{"compound": "Co(PF2)(PF3)2* fragmentation step giving Co(PF3)2* + PF2* on a CoAl(110) slab with an Al/Co mixed termination", "method": "rev-vdW-DF2", "remark": "this method missed its lab check; the program warned about an electronic state; no saddle, as the path falls straight to the products", "Ea along the proposed path (from the adsorbed reactant) [eV]": 0.52}